Computed values

At the DFT (PBEsol) level, matlockite-type SrFBr [P4/nmm] shows a volume of 21.2 Å³ per atom. According to DFT (PBEsol), the (100) surface of YNi2B2C [I4/mmm] (5.3 Å film) has a ⟨dNN⟩ of 1.819 Å, a slab thickness between the outermost nuclei of 3.712 Å and a min. internuclear distance of 1.451 Å.